Simulation summary

* Bi2GeS5 (P2_1/c): r2SCAN+rVV10 theoretical minimum direct band gap 1.33 eV
* MnCo2Ga4 (P4/mmm): r²SCAN maximum on-site magnetic moment 3.14 μ_B, saturation magnetisation μ_0M_s 0.18 T, modulus of the electron spin polarization P(E_F) 15 %, energy gain of the FM state over the most stable alternative spin configuration 35.8 meV per magnetic atom
* wurtzite cobalt monoxide: r2SCAN+U ρ_calc 5.21 g cm⁻³ [experiment: CoO (halite, Fm-3m): density = 6.45 g/cm³ (calculated from molar volume)]
* Ti3AlP4 (Pm): r2SCAN+rVV10 E_f -1.10 eV per atom
* BaGa3SbO5 (P-1): r²SCAN atomic volume 15.9 Å³ per atom
* NaTcO(AsO4) (C2/c): r²SCAN atomic volume 12.3 Å³ per atom
* CuTiO2 (Pmma): PET-MAD, harmonic, on a structure that the potential relaxed and DFT didn't minimum optical mode frequency at Γ from a machine-learning force field (MLFF, imaginary modes negative) 12 cm^-1, highest Γ-point phonon frequency without LO-TO splitting (machine-learning potential) 731 cm^-1, phonon ω_min over cell-doubling q (ML potential, < 0 if imaginary) 6 cm^-1, most negative phonon frequency (MLIP, 0 if no imaginary modes) 0 cm^-1, upper limit of the phonon spectrum predicted by an ML potential 802 cm^-1, first moment of the normalised phonon DOS from a machine-learned potential 319 cm^-1
* BaMgMoO5 (P2_1/c): r²SCAN E_f -2.67 eV per atom